Calculated properties

compound & case & theory & remark & result \\
\hline
a perfect crystal of bcc Mo & pulled normal to (111) at 0 K with the lateral lattice held and no shear, in its smallest cell, which allows no slip, tension positive & DFT-PBEsol & - & normal stress at 32.25% strain 45.9 GPa; normal stress at 33% strain 45.8 GPa; normal stress at 36% strain 45.5 GPa; normal stress at 39% strain 45.5 GPa \\
intermediate in the gas-phase ligand-exchange reaction InCl$_{3}$ + BH$_{3}$ → InHCl$_{2}$ + BH$_{2}$Cl & spin multiplicity 1, containing both the breaking and the forming bonds & PW6B95-D3(BJ)//ωB97X-D3(BJ) & not checked against measurements & enthalpy relative to the separated reactants at 298 K -71.3 kJ mol⁻¹ \\